{"compound": "moschelite (HgI)", "system": "at 1 GPa", "method": "LDA (VWN)", "hole mass (harmonic mean over directions) [m_e]": 0.435}
{"compound": "AgAlSeS", "space_group": "I212121", "method": "LAK", "hole mass (harmonic mean over directions) [m_e]": 1.163}
{"compound": "GeSi2O6", "space_group": "C2", "system": "+0.5% biaxial strain in the (010) plane", "method": "DFT (PBE)", "remark": "doubtful", "hole mass (harmonic mean over directions) [m_e]": 3.500}
{"compound": "Zn3GaAlO6", "space_group": "R3m", "system": "uniaxial [0001] strain of +3%, laterally clamped", "method": "DFT (PBE)", "hole mass (harmonic mean over directions) [m_e]": 1.130}